DFT results

interstitial N at the Σ9 (221)[1-10] symmetric tilt grain boundary in CsCl-type NiAl, 1.35 solute atoms per nm² by RPBE (remark: not checked against measurements; a lower structure may exist) => segregation energy relative to the equivalent site in bulk NiAl (negative if bound), most stable site -1.21 eV